## tetragonal Fe5Na3O8 (space group P-4)
r²SCAN+rVV10 results
largest atomic moment: 3.52 μB
magnetisation: 0.17 T
lead of parallel spins over the best other order: -292 meV per magnetic atom

## tetragonal MoFe2O6 (space group I4/mmm)
PBE results
largest atomic moment: 3.13 μB
magnetisation: 0.00 T
lead of parallel spins over the best other order: -587 meV per magnetic atom

## tetragonal Cu3MnAs (space group P4/nmm)
r²SCAN+rVV10 results
largest atomic moment: 3.80 μB
magnetisation: 0.00 T
size of the spin polarisation at Fermi level: 0.0 %
lead of parallel spins over the best other order: -122.1 meV per magnetic atom

## tetragonal Mn3Mg2Li2As4 (space group I-42m)
r2SCAN results
largest atomic moment: 4.23 μB
magnetisation: 0.00 T
lead of parallel spins over the best other order: -265 meV per magnetic atom